Simulation summary

| compound | space group | case | functional | result |
|---|---|---|---|---|
| V₄Mo | R-3m | - | r²SCAN | volume 13.8 Å3/atom |
| ordered Sn₀.₂₅Ge₀.₂₅Si₀.₅ | I-42d | temperature: 300 | Boltzmann equation in PET-MAD, on a structure that the potential relaxed and DFT didn't | wave-like tunneling fraction of κ_L at 300 K from the Boltzmann transport equation with a machine learning potential 0.40 %; four-phonon scattering fraction for heat-carrying phonons at 300 K (BTE, MLIP) 12.1 %; phonon MFP at 50% of cumulative κ_L at 300 K from the Boltzmann transport equation with an MLIP 586.7 nm; κ_ph(300 K) along a from Boltzmann transport with a machine-learned force field 47.50 W m-1 K-1; phononic thermal conductivity κ_ph parallel to the crystallographic b axis at 300 K from the BTE with a machine learning potential (MLP) 47.50 W m-1 K-1; lattice contribution to the c-axis thermal conductivity at 300 K from Boltzmann transport theory with a machine learning potential (MLP) 42.57 W m-1 K-1 |
| CaBi4Si3O13 | P63 | temperature: 300 | Boltzmann equation in PET-MAD, on a structure that the potential relaxed and DFT didn't | phonon ⟨Γ/ω⟩ at 300 K (MLIP, BTE) 12.59 % |
| orthorhombic MgSiN₂ | - | - | a fit to the RPA's screening (on r2SCAN's bands) | inverse screening radius 1.40 Å⁻¹ |
| Sc3GaN | Pm-3m | spin-orbit: if heavy | phonons alone in r2SCAN, at 300 K | resistivity due to electron-phonon scattering at 300 K 22.03 uOhm cm; r2SCAN electron mean free path at 300 K, including any spin-orbit correction 9.1 nm |
| brannerite-type MnV2O6 | C2/m | - | PBEsol+U | high-frequency dielectric constant 6.51; lowest optical phonon frequency at Γ 127 cm⁻¹; maximum zone-center phonon frequency with LO-TO splitting 923 cm⁻¹; static birefringence 2.00; lowest IR-active phonon frequency 127 cm⁻¹ |
| BiAlTeO₆ | P312 | - | r²SCAN | magnetic moment per atom 0.00 Bohr magnetons per atom |
| ordered IrSb₂.₂₅As₀.₇₅ | R3 | start: r²SCAN, carriers: holes | G0W0 from r2SCAN, with spin-orbit coupling where it matters, averaged at 300 K, over all directions | average hole effective mass (G0W0) 0.11 m_e |
| HfGeO₄ | I4₁/amd | - | r²SCAN | formation energy -2.81 eV/atom |
| ThSiO4 | I41/a | - | r2SCAN with the gap of HSE06, with independent particles | largest principal refractive index in the long-wavelength limit 1.89; Wemple–DiDomenico oscillator energy 11.9 eV |
| TbNiGeH₂ | P6₃/mmc | - | r²SCAN | volume 11.6 Å3/atom |
| Ga₄BiSb₃ | P-43m | - | r²SCAN | K_0 50 GPa |